{"compound": "Pb3STe2", "space_group": "I4/mmm, #139", "system": "(100)-oriented surface, 8.9 Å thick film", "method": "GGA-PBE", "theoretical lowest direct bandgap [eV]": 0.790}
{"compound": "Ga2Al3As2Sb3", "space_group": "Cm, #8", "system": "(010)-oriented surface, 8.5 Å thick film", "method": "PW91", "theoretical lowest direct bandgap [eV]": 0.975}
{"compound": "CsAuO", "space_group": "Cmcm, #63", "system": "(100)-oriented surface, 11.6 Å thick film", "method": "HSE06@PBE", "theoretical lowest direct bandgap [eV]": 2.239}
{"compound": "InGaSe2", "space_group": "Cm", "system": "sheet, 1 layer", "method": "PBE0@PBE", "theoretical lowest direct bandgap [eV]": 3.194}